Computed values

o-hafnium(IV) oxide (Pca21), C on the O site paired with C on the O site (CO–CO), charge -1, spin 1/2, on the O site with 4 Hf at a mean 2.18 Å and the O site with 4 Hf at a mean 2.18 Å, about C1 symmetry, nucleus: Hf with 6 O at 2.05 to 2.42 Å and 1 C at 2.52 Å, 2.52 Å from the atom with the most spin
functional: PBEsol on HSE06 geometries
remark: hardly checked against measurements for such a metal; the electron may be partly the host's own; the orbital term is left out, and may be large; the isotropic part lacks core polarization
isotropic hyperfine coupling constant of ¹⁷⁷Hf: 44.2 MHz
¹⁷⁷Hf dipolar HFC A_dip (A∥ = A_iso + 2A_dip): 5.90 MHz